Q: What does DFT (r2SCAN) give for the (110) ZrInSn2 surface in P4/mmm (5.5 Å thick) (remark: doubtful)?
A: The density of states within about 0.2 eV of the Fermi energy is 0.745 states/eV per atom.

Q: What does DFT (r2SCAN) give for the (101) U2N2Te surface in I4/mmm (11.0 Å thick)?
A: The density of states within about 0.2 eV of the Fermi energy is 0.470 states/eV per atom, the near-E_F spin polarization is 100 % and the maximum local spin moment is 2.043 Bohr magnetons.

Q: What does PBEsol+SOC give for CoPd3 in P4/mmm?
A: The density of states within about 0.2 eV of the Fermi energy is 1.096 states/eV per atom, the maximum local spin moment is 2.031 Bohr magnetons and the largest orbital moment magnitude on any atom is 0.094 Bohr magnetons.
Experimentally, CoPd3 (phase not stated) has an ordered moment of 2 μB (for Co, neutron diffraction).

Q: What does DFT (LDA) give for KAgInCl6 in C2?
A: The density of states within about 0.2 eV of the Fermi energy is 0.603 states/eV per atom.

Task: estimate the DFT (PBEsol) result for the (11-20) In3Te2 surface in R-3m (8.6 Å thick).
Answer: density of states within about 0.2 eV of the Fermi energy 0.386 states/eV per atom

Q: What does TM give for TiMo2Al2 in P4/mbm?
A: The density of states within about 0.2 eV of the Fermi energy is 0.359 states/eV per atom.

Task: estimate the DFT (r2SCAN) result for the (10-10) Zr2Ge surface in P-62m (6.4 Å thick).
Answer: density of states within about 0.2 eV of the Fermi energy 1.414 states/eV per atom

Q: What does GAM give for the (010) surface of Ni3AgSn2Sb in Cm (8.2 Å film)?
A: The density of states within about 0.2 eV of the Fermi energy is 0.656 states/eV per atom.

Q: What does hybrid DFT (HSE06) give for the (110) NbV4W5 surface in P4/mmm (6.5 Å thick) (remark: doubtful)?
A: The density of states within about 0.2 eV of the Fermi energy is 0.736 states/eV per atom.

Task: estimate the DFT (PBEsol) result for the (010) surface of CuIn3 in P21/m (15.8 Å film).
Answer: density of states within about 0.2 eV of the Fermi energy 0.410 states/eV per atom

Q: What does optB88-vdW give for Zr4IrGa in I422?
A: The density of states within about 0.2 eV of the Fermi energy is 0.953 states/eV per atom.

Q: What does r²SCAN+SOC give for the (100) LaRuIrB2 surface in I-4m2 (3.9 Å thick)?
A: The density of states within about 0.2 eV of the Fermi energy is 0.613 states/eV per atom.